Calculated properties

DFT (r2SCAN) run on zinc-blende mercury telluride(110) surface, 11.8 Å thin film finished: ionization energy = 5.12 eV; vs experimental value: HgTe (F-43m): ionisation energy = 5.5 eV (photoelectric threshold)
hybrid DFT (HSE06) run on InAl2Sb3 (space group I-4m2), (100) surface, 6.7 Å film finished: ionization energy = 5.18 eV
DFT (r2SCAN) run on ordered Ga₀.₈Al₀.₂As(100) surface (space group Imm2), 8.1 Å thin film finished: ionization energy = 5.30 eV
hybrid DFT (HSE06) run on MgAl₂N₂(112̄0) surface (space group R3̄m), 6.1 Å thin film finished: ionization energy = 4.32 eV